{"compound": "zinc-blende ZnS", "method": "MACE-MPA-0 (machine-learned potential)", "total energy with respect to the R3m structure (form 1) [meV atom⁻¹]": -2.06}